Calculated properties

reaction Ru(C6H6)(chd)* → Ru(cyclo[CH2CHCHCHCHCH])(C6H6)* + H* on Ru(0001) precovered with 5.0 O per nm², 1.59 nm² cell, chd: 1,3-cyclohexadiene / harmonic transition-state theory on optB88-vdW//rev-vdW-DF2 (remark: the same calculation in rev-vdW-DF2 missed its lab check on clean surfaces' barriers; may be too fast, as any rise to the separated fragments isn't counted) / decadic logarithm of the forward rate coefficient in s⁻¹ at 200 °C 0.5 / decadic logarithm of the forward rate coefficient in s⁻¹ at 300 °C 2.6 / decadic logarithm of the forward rate coefficient in s⁻¹ at 400 °C 4.1
elementary step MoO₂F* + * → MoOF* + O* on Mo(110) / harmonic transition-state theory on optB88-vdW//rev-vdW-DF2 (remark: the same calculation in rev-vdW-DF2 missed its lab check on barriers) / decadic logarithm of the forward rate coefficient in s⁻¹ at 200 °C 10.3 / decadic logarithm of the forward rate coefficient in s⁻¹ at 300 °C 10.7 / decadic logarithm of the forward rate coefficient in s⁻¹ at 400 °C 11.0 / log10 of the backward rate constant in site⁻¹ s⁻¹ at 300 °C and unit coverages 7.0
the reaction Al(CH3)2F* → Al(CH3)2* + F* on Rh(111) / harmonic transition-state theory on optB88-vdW//rev-vdW-DF2 (remark: the same calculation in rev-vdW-DF2 missed its lab check on barriers) / decadic logarithm of the forward rate coefficient in s⁻¹ at 200 °C -1.8 / decadic logarithm of the forward rate coefficient in s⁻¹ at 300 °C 0.8 / decadic logarithm of the forward rate coefficient in s⁻¹ at 400 °C 2.7 / log10 of the backward rate constant in site⁻¹ s⁻¹ at 300 °C and unit coverages 12.0 / log10 of the fraction of gas-phase collisions with the surface that lead to reaction at 300 °C -0.8